Computed values

HISS gives defect complex of an oxygen vacancy and an added nitrogen atom near the a-SiO<sub>2</sub>/a-InGaZnO<sub>4</sub> heterointerface (model 2) (2.3 Å into the amorphous InGaZnO4 from interface 1) (remark: one site in one model; includes a wider rearrangement of the stack; not checked against measurements) an energy required to remove the N atom to a free neutral atom at fixed defect charge +1 of 4.63 eV and an energy required to remove the N atom to a free neutral atom at fixed defect charge 0 of 4.36 eV.
r²SCAN predicts that V_O + N near the interface of a-Al<sub>2</sub>O<sub>3</sub> on a-InGaZn<sub>4</sub>O<sub>7</sub> (0.4 Å into the amorphous Al2O3 from interface 2) (remark: one site in one model; a nearby site is lower; a lower state of another sort isn't counted; includes a wider rearrangement of the stack; an unsure charge correction; a lower structure may be missing; not checked against measurements) has an E<sub>b</sub>(N) at E<sub>F</sub> = E<sub>V</sub> of a-InGaZn<sub>4</sub>O<sub>7</sub> (vs. free N atom, E<sub>b</sub> > 0 means bound) of 1.78 eV, an E<sub>bind</sub> of N (isolated-atom reference, positive = stable against loss of the atom), E<sub>F</sub> at mid-gap of amorphous InGaZn<sub>4</sub>O<sub>7</sub> of 2.68 eV and a binding energy with respect to atomic N (positive = exothermic binding) at E<sub>F</sub> = E<sub>C</sub> of amorphous InGaZn<sub>4</sub>O<sub>7</sub> of 4.57 eV.